DFT results

When Au on Si's site next to B on Si's site in diamond cubic Si (space group Fd-3m) (charge +1, spin 1/2, about C3v symmetry, nucleus: Si with 4 Si at 2.35 to 2.36 Å, 5.74 Å from the atom with the most spin, mean of 3 alike) is calculated with r2SCAN on HSE06 geometries (remark: sensitive to the k-mesh), the site spin magnetisation (Voronoi-cell integration) is 0.012 electrons.